Computed values

Task: estimate the r2SCAN+rVV10//rev-vdW-DF2 result for the reaction Mo(N(CH3)2)4* + H* → Mo(N(CH3)2)3* + HN(CH3)2* on Mo(110) precovered with 11.4 H per nm² (1.75 nm² cell) (remark: the same calculation in rev-vdW-DF2 missed its lab check on clean surfaces' barriers).
Answer: reaction barrier referenced to the separately adsorbed reactants 1.52 eV

Task: estimate the RPBE//rev-vdW-DF2 result for *CH₂CCH₂ + *O → *CH₂CCH + *OH on Ru(0001).
Answer: reaction barrier referenced to the separately adsorbed reactants 1.44 eV